Relaxed structures from a DFT study of these cases:
- F on N's site with added H near the interface of Al2O3 on GaN(0001)
- F on N's site near the interface of Al2O3 on GaN(0001)

They can include metastable forms and reference structures, such as a clean host or a free molecule. Learned potentials proposed many of the starting structures, and made any amorphous part.

A periodic cell (Al52FGa75H5N74O79, charge +1), relaxed in r2SCAN:
286
Lattice="11.4785 0 0 -0.4415 11.47 0 -0.3313 -0.3754 23.6772" pbc="T T T"
N 7.866 5.484 0.036
N 0.799 10.072 0.036
N 8.745 2.443 0.105
N 2.532 3.99 0.062
N 10.956 4.772 0.119
N 6.969 8.541 0.149
N 6.547 0.155 0.226
N 0.335 1.67 0.171
N 4.757 6.255 0.155
N 1.688 7.049 0.247
N 3.911 9.349 0.182
N 10.048 7.819 0.294
N 9.159 10.876 0.282
Ga 5.166 1.467 0.652
Ga 2.161 2.169 0.659
Ga 7.363 3.724 0.663
Ga 4.329 4.453 0.713
Ga 2.551 10.608 0.732
Ga 8.305 0.719 0.844
Ga 10.48 2.993 0.755
Ga 1.23 5.227 0.78
Ga 9.579 5.99 0.797
Ga 6.562 6.737 0.763
Ga 3.489 7.558 0.803
Ga 0.345 8.343 0.827
Ga 5.674 9.813 0.819
Ga 10.97 11.321 0.789
Ga 8.688 9.072 0.881
N 5.194 1.423 2.648
N 2.117 2.159 2.628
N 10.511 2.957 2.714
N 7.413 3.713 2.668
N 4.341 4.474 2.672
N 1.242 5.24 2.735
N 6.539 6.772 2.729
N 3.444 7.544 2.747
N 2.547 10.596 2.701
N 10.958 11.357 2.736
N 8.295 0.678 2.775
N 9.62 6 2.756
N 0.358 8.312 2.769
N 8.73 9.075 2.808
N 5.654 9.838 2.759
Ga 3.443 0.909 3.315
Ga 0.362 1.68 3.338
Ga 5.659 3.193 3.308
Ga 2.589 3.926 3.26
Ga 4.77 6.254 3.336
Ga 6.514 0.169 3.354
Ga 8.737 2.469 3.363
Ga 10.947 4.731 3.363
Ga 7.845 5.482 3.354
Ga 1.682 7.03 3.366
Ga 10.062 7.788 3.389
Ga 6.962 8.553 3.398
Ga 3.876 9.337 3.362
Ga 0.801 10.097 3.393
Ga 9.184 10.868 3.39
N 2.619 3.893 5.19
N 6.525 0.161 5.309
N 3.439 0.897 5.282
N 0.351 1.682 5.308
N 8.757 2.457 5.33
N 5.672 3.195 5.275
N 7.855 5.501 5.313
N 4.757 6.27 5.301
N 1.664 7.008 5.344
N 10.064 7.79 5.349
N 6.969 8.571 5.345
N 3.867 9.326 5.322
N 0.784 10.085 5.343
N 9.187 10.864 5.343
N 10.969 4.737 5.351
Ga 1.313 5.169 5.78
Ga 5.194 1.425 5.929
Ga 2.122 2.159 5.926
Ga 7.419 3.721 5.946
Ga 4.346 4.467 5.881
Ga 6.527 6.782 5.939
Ga 3.429 7.542 5.942
Ga 5.636 9.852 5.947
Ga 11.388 -0.096 5.979
Ga 8.291 0.665 5.951
Ga 10.52 2.953 5.975
Ga 9.614 6.011 5.968
Ga 0.342 8.302 5.985
Ga 8.743 9.079 5.975
Ga 2.547 10.603 5.962
H 1.797 4.753 7.326
N 4.367 4.493 7.839
N -0.106 -0.061 7.939
N 8.279 0.657 7.91
N 5.171 1.438 7.882
N 2.096 2.147 7.903
N 7.42 3.731 7.906
N 9.512 6.045 7.924
N 6.486 6.828 7.888
N 3.384 7.558 7.907
N 0.302 8.379 7.944
N 8.746 9.091 7.929
N 5.622 9.877 7.899
N 2.521 10.61 7.917
N 10.513 2.976 7.952
Ga 5.656 3.205 8.504
Ga 2.683 3.866 8.48
Ga 4.736 6.292 8.497
Ga 6.961 8.618 8.523
Ga 3.873 9.374 8.542
Ga 6.5 0.193 8.557
Ga 3.431 0.898 8.574
Ga 0.337 1.684 8.637
Ga 8.711 2.417 8.55
Ga 7.75 5.545 8.564
F 0.689 5.723 8.589
Ga 10.036 7.798 8.61
Ga 0.753 10.15 8.613
Ga 9.177 10.876 8.586
Ga 10.547 4.703 8.749
Ga 1.685 7.368 8.738
N 5.599 3.255 10.431
N 2.547 4.011 10.415
N 4.749 6.333 10.416
N 6.46 0.258 10.505
N 3.377 0.936 10.526
N 8.713 2.445 10.486
N 7.774 5.539 10.529
N 6.965 8.671 10.455
N 3.838 9.387 10.479
N 9.196 10.888 10.532
N 0.316 1.642 10.623
N 10.785 4.724 10.649
N 1.692 7.092 10.644
N 10.05 7.751 10.562
N 0.777 10.037 10.575
Ga 1.169 5.247 10.976
Ga 7.365 3.719 11.057
Ga 4.345 4.569 11.059
Ga 6.48 6.88 11.091
Ga 3.494 7.615 11.139
Ga 8.747 9.114 11.113
Ga 5.614 9.934 11.08
Ga 8.25 0.662 11.191
Ga 5.115 1.526 11.182
Ga 2.093 2.229 11.167
Ga 10.436 2.895 11.209
Ga 2.517 10.622 11.209
Ga 9.479 6.038 11.336
Ga 0.298 8.276 11.316
Ga -0.535 11.276 11.315
H 8.282 0.6 12.723
O 1.094 5.039 12.811
O 6.57 7.402 12.849
O 7.303 3.36 12.873
O 4.759 4.786 12.895
O 3.889 7.528 12.919
O 9.058 8.963 12.936
O 5.309 10.02 12.888
O 4.729 1.965 12.957
O 1.843 2.477 12.994
O 10.39 2.979 13.12
O -0.264 10.697 13.1
O 2.535 10.818 13.081
O 9.002 6.134 13.167
O 0.198 7.85 13.188
Al 8.123 7.681 13.694
Al 5.6 3.319 13.752
Al 0.524 3.594 13.791
Al 5.29 8.412 13.832
Al 8.706 2.906 13.916
Al 4.041 6.07 13.924
Al 0.843 6.376 13.941
Al 4.131 10.921 13.966
Al 10.551 9.196 14.106
Al 1.125 11.111 14.316
Al 2.896 2.381 14.45
O 2.436 6.185 14.747
O 8.657 1.325 14.755
O -0.275 5.227 14.831
Al 9.341 5.744 14.945
O 6.955 8.634 14.87
O 5.551 0.487 15.007
O 4.137 3.606 14.985
O 4.247 9.442 14.989
O 5.078 6.861 15.082
O 9.63 7.637 15.115
O 3.086 0.718 15.17
O 0.44 0.767 15.191
O 6.668 2.98 15.217
O 8.968 4.032 15.194
O 0.699 9.594 15.233
O 9.437 10.26 15.234
O 1.409 3.118 15.315
Al 10.162 0.517 15.376
Al 7.035 1.174 15.6
O 7.527 5.956 15.675
Al 7.957 9.652 15.959
Al 6.495 7.328 16.148
Al 7.451 4.23 16.295
Al 4.515 0.851 16.5
Al 2.447 6.513 16.489
Al 0.66 2.007 16.625
Al -0.126 5.121 16.642
O 7.248 11.101 16.572
Al 4.327 3.966 16.72
Al 4.082 9.18 16.68
O 10.342 1.515 16.814
O 0.746 6.606 16.827
O 2.619 8.223 16.845
Al 0.963 9.02 16.883
O 9.745 5.835 16.958
Al 9.601 7.619 17.045
O 7.956 8.284 17.099
O 6.155 1.459 17.211
O 3.808 2.367 17.268
O 5.908 4.523 17.363
O 3.203 5.214 17.405
O 5.331 8.068 17.364
O 10.745 8.911 17.44
O 0.096 3.613 17.492
O 3.989 10.773 17.471
O 8.502 3.831 17.772
Al 9.526 2.452 18.028
Al 7.133 0.372 18.09
O 1.523 1.4 18.116
O 1.545 9.832 18.46
Al 9.059 5.362 18.702
O 8.494 1.179 18.758
Al 3.292 2.31 18.96
O 9.685 7.213 19.007
Al 5.071 7.677 19.074
Al 10.277 9.323 19.12
Al 1.54 -0.033 19.187
Al 5.887 4.63 19.194
O 5.909 10.794 19.263
O -0.626 11.036 19.298
Al 0.319 3.477 19.367
O 2.148 3.673 19.37
O 10.707 4.962 19.442
Al 2.92 5.324 19.371
O 4.642 6.007 19.414
O 1.658 6.64 19.436
O 3.744 8.813 19.429
O 8.688 10.128 19.37
Al 4.098 10.652 19.371
O 10.562 2.212 19.474
O 3.393 0.594 19.601
Al 1.939 8.444 19.646
Al 9.87 0.51 19.682
O 4.812 3.256 19.661
O 7.529 5.204 19.702
Al -0.206 6.668 19.825
O 6.504 8.089 19.939
Al 7.118 9.683 19.868
O 0.107 8.502 20.082
O 1.582 -0.298 21.13
O 6.738 2.07 21.328
O 0.531 3.615 21.302
O 3.037 5.144 21.299
O 3.983 10.614 21.325
O 9.337 0.63 21.414
O 3.409 2.276 21.548
Al 5.244 2.922 21.537
O 5.804 4.759 21.524
O 2.039 8.633 21.469
O 8.961 3.849 21.576
Al 7.601 5.122 21.641
O 10.783 6.31 21.562
O 7.242 9.753 21.639
Al 3.165 0.446 21.664
O 8.022 6.91 21.727
O 4.834 7.635 21.735
O 10.027 9.254 21.747
Al 2.236 3.636 21.84
Al 0.477 9.579 21.763
Al 8.349 2.125 21.893
Al 10.607 4.508 21.91
Al 6.635 8.062 21.885
Al 4.48 5.889 21.97
Al 3.666 8.992 22.002
Al 9.628 7.518 22.144
Al 8.767 10.472 22.138
H -0.035 1.268 22.828
H 6.256 -0.254 22.882
H 1.353 6.704 22.904
N 3.1 0.489 23.636
N 5.274 2.845 23.632

A periodic cell (Al52FGa75H5N74O79, charge +3), relaxed in r2SCAN:
286
Lattice="11.4785 0 0 -0.4415 11.47 0 -0.3313 -0.3754 23.6772" pbc="T T T"
N 2.527 3.99 0.049
N 7.86 5.487 0.044
N 0.793 10.073 0.038
N 8.736 2.45 0.11
N 10.946 4.776 0.105
N 6.539 0.159 0.225
N 0.326 1.673 0.167
N 4.753 6.256 0.154
N 1.683 7.051 0.243
N 6.964 8.543 0.152
N 3.906 9.35 0.174
N 10.039 7.823 0.298
N 9.15 10.883 0.28
Ga 5.154 1.468 0.648
Ga 2.152 2.173 0.647
Ga 10.474 3.002 0.745
Ga 7.352 3.731 0.662
Ga 4.312 4.462 0.703
Ga 2.542 10.61 0.722
Ga 8.297 0.725 0.839
Ga 1.22 5.231 0.762
Ga 9.574 5.997 0.789
Ga 6.552 6.744 0.759
Ga 3.48 7.564 0.793
Ga 0.337 8.347 0.821
Ga 5.663 9.817 0.809
Ga 10.962 11.325 0.78
Ga 8.68 9.081 0.876
N 5.191 1.42 2.65
N 2.115 2.155 2.623
N 10.511 2.957 2.71
N 7.411 3.713 2.671
N 4.339 4.471 2.666
N 1.242 5.238 2.724
N 6.537 6.771 2.727
N 3.442 7.541 2.741
N 2.545 10.592 2.697
N 10.958 11.357 2.732
N 8.293 0.679 2.773
N 9.622 5.999 2.753
N 0.358 8.309 2.766
N 8.729 9.076 2.807
N 5.651 9.836 2.754
Ga 3.441 0.903 3.314
Ga 0.361 1.677 3.338
Ga 5.659 3.188 3.308
Ga 2.586 3.92 3.255
Ga 4.772 6.25 3.334
Ga 6.515 0.164 3.355
Ga 8.741 2.467 3.364
Ga 10.949 4.729 3.361
Ga 7.85 5.481 3.353
Ga 1.68 7.025 3.363
Ga 10.063 7.786 3.387
Ga 6.964 8.551 3.396
Ga 3.876 9.332 3.361
Ga 0.8 10.092 3.391
Ga 9.186 10.867 3.39
N 2.623 3.888 5.184
N 6.528 0.158 5.306
N 3.441 0.892 5.277
N 0.354 1.679 5.305
N 8.762 2.455 5.327
N 5.675 3.191 5.271
N 10.973 4.734 5.347
N 7.859 5.499 5.309
N 4.758 6.267 5.295
N 1.665 7.003 5.339
N 10.066 7.788 5.346
N 6.971 8.569 5.34
N 3.868 9.322 5.318
N 0.785 10.082 5.34
N 9.19 10.863 5.341
Ga 1.314 5.168 5.784
Ga 5.193 1.425 5.931
Ga 2.123 2.158 5.932
Ga 7.421 3.721 5.948
Ga 4.346 4.466 5.884
Ga 6.526 6.781 5.941
Ga 3.428 7.538 5.946
Ga 5.635 9.851 5.95
Ga 11.39 -0.095 5.985
Ga 8.293 0.666 5.954
Ga 10.524 2.953 5.982
Ga 9.615 6.011 5.973
Ga 0.342 8.302 5.99
Ga 8.743 9.08 5.979
Ga 2.545 10.601 5.966
H 1.821 4.73 7.313
N 4.373 4.486 7.834
N -0.098 -0.065 7.94
N 8.288 0.652 7.907
N 5.177 1.43 7.877
N 2.104 2.14 7.901
N 7.428 3.725 7.9
N 9.517 6.041 7.922
N 6.491 6.822 7.884
N 3.388 7.551 7.903
N 0.307 8.376 7.944
N 8.751 9.086 7.928
N 5.626 9.87 7.895
N 2.526 10.604 7.915
N 10.522 2.972 7.952
Ga 5.666 3.198 8.505
Ga 2.695 3.855 8.492
Ga 4.742 6.285 8.502
Ga 6.967 8.608 8.529
Ga 3.877 9.364 8.547
Ga 6.508 0.186 8.557
Ga 3.438 0.889 8.582
Ga 0.345 1.679 8.648
Ga 8.722 2.414 8.554
Ga 7.757 5.54 8.57
F 0.7 5.713 8.557
Ga 10.042 7.791 8.618
Ga 0.758 10.143 8.623
Ga 9.186 10.87 8.592
Ga 1.688 7.359 8.741
Ga 10.557 4.701 8.753
N 5.61 3.249 10.423
N 2.557 4.003 10.418
N 4.756 6.326 10.414
N 6.475 0.25 10.497
N 3.385 0.929 10.525
N 8.725 2.435 10.485
N 7.782 5.534 10.528
N 6.972 8.665 10.453
N 3.843 9.38 10.475
N 9.212 10.879 10.534
N 0.327 1.637 10.626
N 10.794 4.721 10.646
N 1.697 7.084 10.64
N 10.056 7.745 10.562
N 0.784 10.03 10.579
Ga 1.176 5.241 10.985
Ga 7.372 3.715 11.061
Ga 4.354 4.561 11.066
Ga 6.485 6.873 11.103
Ga 3.497 7.61 11.145
Ga 8.751 9.11 11.127
Ga 5.62 9.93 11.088
Ga 8.257 0.66 11.192
Ga 5.126 1.52 11.18
Ga 2.104 2.223 11.184
Ga 10.445 2.893 11.219
Ga 2.522 10.617 11.222
Ga 9.485 6.033 11.349
Ga 0.303 8.27 11.329
Ga -0.525 11.276 11.335
H 8.308 0.558 12.725
O 1.097 5.042 12.812
O 4.752 1.948 12.945
O 7.312 3.347 12.867
O 4.778 4.78 12.891
O 6.579 7.404 12.852
O 3.902 7.525 12.916
O 9.066 8.96 12.94
O 5.312 10.025 12.886
O 1.847 2.48 13.001
O 10.394 2.983 13.121
O -0.257 10.702 13.108
O 2.536 10.812 13.082
O 9.008 6.131 13.169
O 0.203 7.847 13.186
Al 8.131 7.68 13.709
Al 5.605 3.305 13.752
Al 0.522 3.604 13.8
Al 5.297 8.418 13.839
Al 8.709 2.911 13.925
Al 4.059 6.066 13.922
Al 0.855 6.38 13.948
Al 4.132 10.933 13.968
Al 10.557 9.194 14.124
Al 1.132 11.103 14.339
Al 2.879 2.378 14.471
O 8.663 1.319 14.741
O 2.453 6.176 14.739
O -0.263 5.228 14.834
O 6.957 8.64 14.871
O 5.558 0.493 15.007
O 4.138 3.596 14.975
Al 9.352 5.745 14.952
O 4.253 9.45 14.986
O 5.084 6.864 15.085
O 9.627 7.639 15.116
O 3.093 0.709 15.164
O 0.45 0.758 15.221
O 6.681 2.982 15.21
O 8.973 4.036 15.199
O 0.695 9.572 15.233
O 9.44 10.265 15.237
O 1.405 3.12 15.32
Al 10.168 0.523 15.386
Al 7.043 1.177 15.599
O 7.538 5.967 15.681
Al 7.957 9.661 15.961
Al 6.498 7.335 16.155
Al 7.449 4.239 16.289
Al 4.522 0.855 16.499
Al 2.474 6.527 16.475
Al 0.655 2.029 16.638
Al -0.099 5.156 16.643
O 7.253 11.112 16.576
Al 4.317 3.968 16.709
Al 4.092 9.194 16.678
O 10.334 1.561 16.806
O 0.757 6.672 16.776
O 2.646 8.227 16.851
Al 0.955 8.955 16.875
O 9.765 5.84 16.967
Al 9.586 7.621 17.051
O 7.95 8.295 17.106
O 6.155 1.471 17.209
O 3.799 2.368 17.255
O 5.896 4.532 17.345
O 3.186 5.21 17.405
O 5.334 8.078 17.368
O 10.732 8.908 17.441
O 0.139 3.658 17.507
O 3.992 10.782 17.477
O 8.489 3.845 17.775
Al 9.493 2.455 18.034
Al 7.121 0.375 18.09
O 1.528 1.422 18.135
O 1.533 9.817 18.453
Al 9.053 5.367 18.707
O 8.479 1.179 18.77
Al 3.26 2.301 18.936
O 9.671 7.203 19.016
Al 5.065 7.681 19.072
Al 10.279 9.343 19.109
Al 1.54 -0.04 19.176
Al 5.875 4.633 19.167
O 5.906 10.795 19.267
O -0.628 11.053 19.284
Al 0.312 3.479 19.368
O 2.147 3.673 19.406
Al 2.907 5.332 19.365
O 4.632 6.009 19.417
O 1.633 6.641 19.424
O 8.692 10.135 19.398
Al 4.097 10.654 19.371
O 10.547 2.223 19.465
O 10.684 4.954 19.491
O 3.74 8.815 19.452
O 3.386 0.593 19.605
O 4.808 3.256 19.649
Al 1.928 8.445 19.643
Al 9.867 0.519 19.685
O 7.51 5.206 19.701
Al -0.224 6.675 19.836
O 6.498 8.09 19.943
Al 7.114 9.684 19.866
O 0.09 8.512 20.089
O 1.574 -0.3 21.13
O 0.516 3.597 21.311
O 3.021 5.16 21.302
O 3.981 10.621 21.332
O 9.333 0.643 21.421
O 6.713 2.053 21.357
Al 5.223 2.927 21.499
O 5.791 4.752 21.54
O 2.026 8.626 21.473
Al 3.16 0.448 21.645
O 3.413 2.278 21.559
O 8.937 3.85 21.578
Al 7.584 5.126 21.619
O 10.782 6.324 21.578
O 7.23 9.757 21.644
O 8.012 6.909 21.736
O 4.831 7.635 21.746
Al 2.228 3.636 21.804
O 10.022 9.261 21.767
Al 0.467 9.578 21.752
Al 8.337 2.128 21.887
Al 10.591 4.514 21.872
Al 6.627 8.064 21.873
Al 4.473 5.892 21.956
Al 3.659 8.993 21.979
Al 9.617 7.526 22.141
Al 8.758 10.478 22.125
H -0.045 1.275 22.823
H 6.242 -0.245 22.88
H 1.346 6.712 22.898
N 3.093 0.49 23.637
N 5.269 2.844 23.645

A periodic cell (Al52FGa75H5N74O79, charge +3), relaxed in r2SCAN:
286
Lattice="11.4785 0 0 -0.4415 11.47 0 -0.3313 -0.3754 23.6772" pbc="T T T"
N 7.849 5.497 0.04
N 0.798 10.091 0.03
N 8.734 2.452 0.098
N 2.539 4.001 0.078
N 6.541 0.172 0.222
N 0.342 1.676 0.16
N 10.957 4.791 0.164
N 4.756 6.266 0.15
N 6.964 8.555 0.15
N 3.912 9.371 0.171
N 1.69 7.068 0.267
N 10.037 7.843 0.285
N 9.155 10.893 0.28
Ga 2.167 2.173 0.65
Ga 5.163 1.479 0.651
Ga 10.47 2.97 0.698
Ga 7.356 3.733 0.652
Ga 4.342 4.468 0.705
Ga 1.261 5.247 0.746
Ga 9.543 6.035 0.75
Ga 2.551 10.622 0.721
Ga 8.296 0.727 0.834
Ga 6.551 6.757 0.755
Ga 3.51 7.586 0.776
Ga 0.331 8.374 0.797
Ga 5.672 9.832 0.805
Ga 10.965 11.329 0.776
Ga 8.676 9.096 0.871
N 2.114 2.167 2.635
N 5.19 1.44 2.658
N 10.505 2.947 2.704
N 7.412 3.728 2.671
N 4.348 4.492 2.681
N 6.536 6.791 2.728
N 3.471 7.577 2.723
N 0.337 8.357 2.741
N 2.544 10.612 2.7
N 10.952 11.38 2.731
N 8.292 0.694 2.771
N 1.259 5.271 2.842
N 9.598 6.037 2.752
N 8.724 9.095 2.804
N 5.659 9.86 2.752
Ga 10.915 4.746 3.006
Ga 3.447 0.915 3.324
Ga 0.369 1.681 3.342
Ga 5.663 3.203 3.315
Ga 2.64 3.891 3.253
Ga 7.82 5.494 3.349
Ga 4.774 6.275 3.334
Ga 1.708 7.163 3.296
Ga 6.513 0.184 3.353
Ga 8.715 2.475 3.358
Ga 10.057 7.83 3.378
Ga 6.958 8.573 3.393
Ga 3.89 9.372 3.354
Ga 0.797 10.133 3.388
Ga 9.178 10.887 3.386
N 2.6 3.925 5.249
N 6.516 0.179 5.309
N 3.421 0.928 5.295
N 0.352 1.682 5.31
N 8.741 2.465 5.322
N 5.655 3.217 5.288
Ga 1.331 5.278 5.277
N 7.839 5.511 5.309
N 4.752 6.283 5.299
N 1.683 7.1 5.28
N 10.06 7.812 5.336
N 6.966 8.584 5.343
N 3.871 9.355 5.314
N 0.782 10.096 5.341
N 9.185 10.882 5.342
N 10.99 4.76 5.623
Ga 5.186 1.439 5.94
Ga 4.345 4.494 5.91
Ga 6.516 6.803 5.944
Ga 3.454 7.576 5.937
Ga 8.277 0.664 5.957
Ga 2.104 2.176 5.965
Ga 10.485 2.861 5.996
Ga 7.408 3.729 5.956
Ga 9.532 6.09 5.977
Ga 0.333 8.324 5.981
Ga 8.733 9.104 5.976
Ga 5.637 9.87 5.951
Ga 2.546 10.62 5.965
Ga 10.947 11.366 5.993
H -0.23 4.853 6.611
N 8.283 0.65 7.91
N 5.163 1.445 7.89
N 2.074 2.199 7.928
N 7.418 3.735 7.907
N 4.304 4.512 7.858
N 9.586 6.021 7.936
N 6.52 6.814 7.889
N 3.416 7.56 7.889
N 0.331 8.292 7.936
N 8.763 9.078 7.926
N 5.628 9.874 7.898
N 2.52 10.614 7.917
N -0.085 -0.095 7.95
N 10.509 2.936 7.963
F 1.226 5.262 8.125
Ga 5.65 3.214 8.513
Ga 4.761 6.3 8.511
Ga 6.971 8.617 8.531
Ga 3.876 9.377 8.548
Ga 6.5 0.19 8.564
Ga 3.425 0.899 8.592
Ga 8.696 2.405 8.572
Ga 2.72 3.828 8.63
Ga 7.781 5.534 8.588
Ga 10.048 7.793 8.63
Ga 0.774 10.1 8.629
Ga 9.184 10.867 8.598
Ga 0.339 1.649 8.678
Ga 1.72 7.253 8.675
Ga 10.594 4.656 8.767
N 5.623 3.251 10.428
N 4.772 6.316 10.421
N 6.477 0.245 10.501
N 3.389 0.919 10.535
N 8.734 2.442 10.495
N 2.594 3.969 10.518
N 7.804 5.53 10.536
N 6.979 8.663 10.454
N 3.843 9.367 10.477
N 9.209 10.879 10.536
N 0.34 1.623 10.65
N 10.85 4.726 10.623
N 1.689 7.025 10.573
N 10.061 7.744 10.564
N 0.792 10.005 10.58
Ga 1.218 5.21 11.029
Ga 7.384 3.711 11.075
Ga 4.392 4.558 11.107
Ga 6.502 6.874 11.104
Ga 3.502 7.591 11.125
Ga 8.756 9.11 11.127
Ga 5.624 9.922 11.084
Ga 8.263 0.651 11.205
Ga 5.141 1.512 11.181
Ga 2.118 2.185 11.249
Ga 10.459 2.878 11.223
Ga 2.53 10.601 11.226
Ga 9.502 6.039 11.348
Ga 0.317 8.243 11.306
Ga -0.522 11.25 11.332
H 8.293 0.588 12.734
O 1.096 5.039 12.842
O 4.772 1.947 12.937
O 7.312 3.359 12.88
O 4.79 4.785 12.924
O 6.582 7.401 12.853
O 3.883 7.512 12.907
O 9.074 8.956 12.94
O 5.312 10.012 12.884
O 1.829 2.467 13.055
O 10.386 3 13.117
O -0.253 10.7 13.11
O 2.541 10.828 13.087
O 9.02 6.128 13.165
O 0.225 7.842 13.173
Al 8.134 7.68 13.709
Al 5.601 3.299 13.766
Al 0.503 3.607 13.83
Al 5.294 8.408 13.838
Al 8.702 2.907 13.932
Al 4.047 6.069 13.938
Al 0.851 6.383 13.971
Al 4.143 10.923 13.964
Al 10.562 9.2 14.116
Al 1.13 11.121 14.336
Al 2.846 2.391 14.537
O 8.66 1.323 14.76
O -0.275 5.222 14.84
O 2.447 6.181 14.764
O 6.961 8.638 14.873
O 5.546 0.491 15.012
O 4.128 3.593 14.993
Al 9.346 5.74 14.953
O 4.247 9.442 14.985
O 5.087 6.873 15.08
O 9.643 7.631 15.114
O 3.069 0.719 15.194
O 0.434 0.772 15.214
O 6.676 2.981 15.223
O 8.979 4.028 15.21
O 0.701 9.592 15.235
O 9.44 10.256 15.24
Al 10.155 0.513 15.397
O 1.375 3.14 15.367
Al 7.035 1.173 15.607
O 7.536 5.96 15.668
Al 7.956 9.657 15.968
Al 6.503 7.332 16.153
Al 7.455 4.235 16.302
Al 4.514 0.849 16.508
Al 2.45 6.512 16.507
O 7.251 11.109 16.582
Al 0.633 2.006 16.66
Al 4.33 3.966 16.728
Al -0.125 5.113 16.652
Al 4.083 9.181 16.677
O 10.329 1.507 16.841
O 0.748 6.597 16.828
O 2.62 8.224 16.858
Al 0.968 9.03 16.89
O 9.75 5.837 16.975
Al 9.607 7.62 17.045
O 7.962 8.283 17.102
O 6.148 1.464 17.216
O 3.797 2.368 17.265
O 5.907 4.536 17.36
O 3.202 5.208 17.425
O 5.332 8.07 17.367
O 10.751 8.909 17.446
O 0.065 3.616 17.53
O 3.985 10.771 17.475
O 8.494 3.841 17.787
Al 9.518 2.463 18.047
Al 7.128 0.382 18.097
O 1.522 1.42 18.145
O 1.546 9.841 18.468
Al 9.057 5.37 18.714
O 8.482 1.19 18.777
Al 3.261 2.31 18.947
O 9.687 7.214 19.024
Al 5.069 7.683 19.076
Al 10.277 9.331 19.118
Al 1.537 -0.028 19.199
Al 5.879 4.637 19.186
O 5.906 10.798 19.266
O -0.627 11.042 19.3
Al 0.304 3.476 19.393
O 2.132 3.676 19.41
Al 2.915 5.327 19.377
O 4.637 6.015 19.435
O 1.651 6.644 19.442
O 8.689 10.134 19.382
Al 4.096 10.66 19.369
O 10.549 2.216 19.5
O 10.689 4.959 19.505
O 3.745 8.818 19.451
O 3.391 0.605 19.612
Al 1.938 8.448 19.648
Al 9.864 0.511 19.684
O 4.792 3.271 19.657
O 7.52 5.207 19.711
Al -0.205 6.677 19.837
O 6.504 8.093 19.943
Al 7.114 9.688 19.865
O 0.104 8.514 20.09
O 1.579 -0.283 21.138
O 6.728 2.08 21.33
O 0.521 3.607 21.344
O 3.024 5.16 21.313
O 3.987 10.631 21.331
O 9.333 0.64 21.42
Al 5.234 2.932 21.517
O 5.797 4.76 21.535
O 2.034 8.639 21.476
O 3.412 2.287 21.571
O 8.956 3.864 21.604
Al 7.589 5.13 21.624
O 10.797 6.332 21.591
O 7.236 9.761 21.642
Al 3.169 0.458 21.653
O 8.018 6.914 21.734
O 4.835 7.645 21.746
Al 0.474 9.591 21.748
Al 2.236 3.642 21.824
O 10.026 9.271 21.754
Al 8.342 2.131 21.874
Al 10.602 4.531 21.897
Al 6.631 8.071 21.877
Al 4.479 5.901 21.953
Al 3.667 9.006 21.981
Al 9.621 7.54 22.126
Al 8.76 10.483 22.129
H -0.012 1.265 22.815
H 6.245 -0.234 22.877
H 1.352 6.711 22.921
N 3.1 0.503 23.642
N 5.274 2.854 23.644
